DFT results

## am-InGaZnO4, O atom (neighbours Ga at 1.85 Å (which has 4 O), In at 2.15 Å (6 O), In at 2.37 Å (4 O), In at 2.44 Å (4 O); 3.06 Å from the defect) at an O vacancy (charge 0; the missing O was bonded to 2 In and 1 Zn; nearest metals In at 1.7 Å, In at 2.0 Å, Zn at 2.6 Å, Ga at 3.4 Å and Ga at 3.7 Å), convolved with a 1 eV broadening function, energies calibrated on the observed peak of ZnO
LAK with a full core hole on r2SCAN geometries results
remark: such values missed their lab check; a learned potential made the glass
O K-edge absorption threshold (taken at a cross-section of 0.25 Mb): 531.18 eV
centre of gravity of the oxygen K-edge X-ray absorption spectrum over 528–548 eV: 538.10 eV
O K-edge XAS peak position (1st of 4 peaks): 533.9 eV
E_peak (O K-edge XAS, 2nd of 4 peaks): 536.6 eV
O K-edge XAS peak energy E_peak (3rd of 4): 539.7 eV
position of the 4th of 4 absorption peaks at the O K edge: 544.6 eV